With ωB97M-V//r²SCAN+rVV10, we obtain for the reaction In* + 3 F* + 2 NH3(g) → In vacancy + InF(NH2)2(g) + 2 HF(g) at a top In atom (originally bonded to 3 O and 3 F) on fluorinated bixbyite In2O3(111), with 3.4 F per nm² (1.78 nm² cell) (remark: r2SCAN+rVV10 missed its lab check on which materials etch) an overall energy of reaction per atom etched of 7.46 eV.

Calculations on the reaction Hf* + 4 F* + Hhfac(g) → Hf vacancy + HfF3(hfac)(g) + HF(g) at a top Hf atom (originally bonded to 6 F) on HfF4(-111) (1.78 nm^2 surface supercell) with rev-vdW-DF2//r²SCAN+rVV10 (remark: r2SCAN+rVV10 missed its lab check on which materials etch) yield an overall energy of reaction per atom etched of 2.34 eV.

Calculations on the etch reaction LiF(s) + PEt3(g) → LiF(PEt3)(g) of crystalline LiF [Fm-3m] with HSE06-D3(BJ)//r²SCAN+rVV10 (remark: only r2SCAN+rVV10 has a lab check's verdict) yield an overall energy of reaction per atom etched of 2.27 eV.

Calculations on the etch reaction NiO(s) + 2 HCl(g) + pyridine(g) → NiCl2(py)(g) + H2O(g) (py = pyridine) of crystalline NiO [Fm-3m] with ωB97M-V//r²SCAN+rVV10 (remark: only r2SCAN+rVV10 has a lab check's verdict) yield an overall energy of reaction per atom etched of -0.36 eV.